Calculated properties

We ran PBEsol on a (10-10) thin film of Pd2AuCuSn4 (ca. 11 Å thick, outermost tin exchanged for indium) and found that its work function is 4.08 eV.

When a (0001)-oriented Ag6Al surface (space group R-3, No. 148) (11.6 Å thick) is calculated with r2SCAN+SOC, the work function is 4.56 eV.

We ran PBEsol on the (010) surface of Zr2Ta3Si4 (space group P21/c) (13.6 Å film) and found that its work function is 3.71 eV.

When the (100) surface of Rh3Cu (space group I4/mmm) (3.7 Å film) is calculated with HSE06, the work function is 4.96 eV.

When the (10-10) surface of Sc3Ru2Ir (space group P-3m1) (11.7 Å film) is calculated with r²SCAN, the work function is 3.71 eV.

We ran HSE06 on a (110)-oriented ordered Zr0.8Ti0.2C surface (space group I4/mmm, No. 139) (6.9 Å thick) and found that its work function is 3.83 eV.

When a (100)-oriented Y2CuSe surface (space group Cmcm, No. 63) (11.6 Å thick) is calculated with HSE06, the work function is 2.80 eV.

We ran HISS on a (001)-oriented Y3Pt surface (space group Pnma, No. 62) (9.7 Å thick) and found that its work function is 3.33 eV.

When the (010) surface of Ba2Sr3Pd (space group Immm) (11.9 Å film) is calculated with HSE12, the work function is 2.46 eV.

When a (100)-oriented Zr5TiC6 surface (space group C2/m, No. 12) (6.9 Å thick) is calculated with vdW-DF-C09, the work function is 3.57 eV.

We ran r2SCAN+SOC on the (110) surface of Ba2Rh (space group P42/mnm) (10.1 Å film) and found that its work function is 2.08 eV.

When a (110)-oriented NbMnRuIr surface (space group F-43m, No. 216) (4.4 Å thick) is calculated with PBEsol+SOC, the work function is 4.54 eV.